amorphous InGaZnO4, In atom (neighbours O at 2.09, 2.17, 2.17, 2.23 and 2.53 Å; H at 1.86 Å; nearest metal Zn at 3.01 Å; 1.86 Å from the defect) at an O vacancy holding one H (charge +1; as H on metal; the missing O was bonded to 2 In and 1 Zn; nearest metals In at 2.1 Å, In at 2.1 Å, Zn at 2.3 Å, Ga at 2.9 Å and Zn at 3.1 Å) | LAK on r2SCAN geometries (remark: such values missed their lab check, which had only other elements; a learned potential made the glass; the structure isn't a minimum in HSE06) | ¹¹⁵In nuclear quadrupole coupling constant (C_Q): 202 MHz | electric-field-gradient (EFG) asymmetry η: 0.76